formula & symmetry & functional & remark & formation energy [eV per atom] \\
\hline
Mg1 N4 Sc2 Sn1 & Pmm2 & PET-MAD-S 1.6 (machine-learned potential) & - & -1.26 \\
Ir1 Ti3 & Fm-3m & r²SCAN+D3(BJ)-ATM & not the ground state & -0.63 \\
Co3 Ge1 Si2 Ti3 & P-6 & PET-OMat-S (machine-learned potential) & - & -0.73 \\
Co8 Ga1 In5 Ru2 & I4/mmm & DFT-PBEsol & - & 0.13 \\
S1 Se5 Ti3 & Cm & rev-vdW-DF2 & - & -1.21 \\
Ba1 Ca1 Mn4 Sb4 & Pm & DFT-PBEsol & - & -0.23 \\
Ti4InSn & P-6m2 & DFT-r2SCAN & - & -0.29 \\
Hg4SiGe3 & Pmm2 & OFR2 & doubtful: it includes the strain energy of another functional's geometry & 0.22 \\